formula, symmetry, case, method, remark, result
MgSc₂Pd₃, "P4/mmm, no. 123", -, PBEsol+DMFT, -, largest lasting moment of a d shell in the paramagnet 0.017 μB; largest instantaneous moment of a d shell 0.737 μB; mass enhancement of the quasiparticles 1.006
VPt3, Pm-3m, "Nb substituting for V, 1 in 8", PBEsol+DMFT, -, largest lasting moment of a d shell in the paramagnet 1.454 μB; largest instantaneous moment of a d shell 2.251 μB
Co₃Si, "Cmcm, no. 63", "(0 0 1) surface plane, film thickness 7.3 Å", PBEsol+DMFT, -, largest lasting moment of a d shell in the paramagnet 1.506 μB; largest instantaneous moment of a d shell 1.826 μB; mass enhancement of the quasiparticles 3.060
Ni₅Cu₂, "C2/m, no. 12", -, PBEsol+DMFT, -, largest lasting moment of a d shell in the paramagnet 0.300 μB; largest instantaneous moment of a d shell 1.025 μB; mass enhancement of the quasiparticles 2.194
CrHfCN, P3m1, -, PBEsol+DMFT, -, largest lasting moment of a d shell in the paramagnet 2.590 μB; largest instantaneous moment of a d shell 2.955 μB
HfMnIr₂Co₂Al₂, "P4̄m2, no. 115", -, PBEsol+DMFT, -, largest lasting moment of a d shell in the paramagnet 3.503 μB; largest instantaneous moment of a d shell 3.675 μB
Ba₂ScRuO₆, "Fm3̄m, no. 225", -, PBEsol+DMFT, not the ground state, largest lasting moment of a d shell in the paramagnet 2.333 μB; largest instantaneous moment of a d shell 2.653 μB
Pd₂NiAu, "R3̄m, no. 166", -, PBEsol+DMFT, -, largest lasting moment of a d shell in the paramagnet 0.878 μB; largest instantaneous moment of a d shell 1.056 μB
MnNiS₄, "C2/m, no. 12", -, PBEsol+DMFT, -, largest lasting moment of a d shell in the paramagnet 2.672 μB; largest instantaneous moment of a d shell 3.004 μB
Pt7Ni5, P2/m, -, PBEsol+DMFT, -, largest lasting moment of a d shell in the paramagnet 0.392 μB; largest instantaneous moment of a d shell 1.071 μB
Mo₃Ir, "Pm3̄n, no. 223", "Pb replacing Ir, dopant: Pb, 25%", PBEsol+DMFT, -, largest lasting moment of a d shell in the paramagnet 0.088 μB; largest instantaneous moment of a d shell 1.774 μB
TiCoAl₂, "R3̄m, no. 166", -, PBEsol+DMFT, -, largest lasting moment of a d shell in the paramagnet 0.547 μB; largest instantaneous moment of a d shell 1.667 μB; mass enhancement of the quasiparticles 1.560
La2FeSnO6, R-3, "(11-20) surface, 5.8 Å film", PBEsol+DMFT, not the ground state, largest lasting moment of a d shell in the paramagnet 4.609 μB; largest instantaneous moment of a d shell 4.651 μB
Ni₂Zn₂Ge, "P3̄m1, no. 164", "(101̄0) surface plane, film thickness 6.8 Å", PBEsol+DMFT, -, largest lasting moment of a d shell in the paramagnet 0.054 μB; largest instantaneous moment of a d shell 0.933 μB; mass enhancement of the quasiparticles 1.189
ZrNbO₄, "I4₁md, no. 109", -, PBEsol+DMFT, -, largest lasting moment of a d shell in the paramagnet 0.487 μB; largest instantaneous moment of a d shell 1.478 μB; mass enhancement of the quasiparticles 1.512
Co4PtNi4, I4/mmm, "(110) surface, 5.3 Å film", PBEsol+DMFT, -, largest lasting moment of a d shell in the paramagnet 1.766 μB; largest instantaneous moment of a d shell 1.927 μB